According to r²SCAN, Ag5Ga2 (C2/c, monoclinic) has an unscreened free-carrier plasma energy ħω_p of 6.40 eV, a lowest principal unscreened plasma frequency of 6.04 eV, a plasmonic quality factor −ε1/ε2 at 633 nm of 1.1, a percentage of solar radiation absorbed by an opaque slab of 21 %, a visible light transmittance of a 10 nm film of 24 % and a bandwidth of hyperbolic dispersion of 0.00 eV.
At the r²SCAN level, LaRhPF (P4/nmm, tetragonal) shows an unscreened free-carrier plasma energy ħω_p of 1.72 eV, a lowest principal unscreened plasma frequency of 0.90 eV, a position of the lowest plasmon resonance of 11.87 eV, a percentage of solar radiation absorbed by an opaque slab of 57 %, a visible light transmittance of a 10 nm film of 34 % and a bandwidth of hyperbolic dispersion of 0.00 eV.
According to r²SCAN, CaOs2P2 (I4/mmm, tetragonal) has an unscreened free-carrier plasma energy ħω_p of 4.04 eV, a lowest principal unscreened plasma frequency of 3.75 eV, a position of the lowest plasmon resonance of 20.67 eV, a percentage of solar radiation absorbed by an opaque slab of 54 %, a visible light transmittance of a 10 nm film of 32 % and a bandwidth of hyperbolic dispersion of 0.00 eV.
According to r²SCAN, Ta3Mo5 (Immm, orthorhombic) has an unscreened free-carrier plasma energy ħω_p of 6.80 eV, a lowest principal unscreened plasma frequency of 5.70 eV, a position of the lowest plasmon resonance of 11.28 eV, a plasmonic quality factor −ε1/ε2 at 633 nm of 0.11, a percentage of solar radiation absorbed by an opaque slab of 35 % and a visible light transmittance of a 10 nm film of 17 %.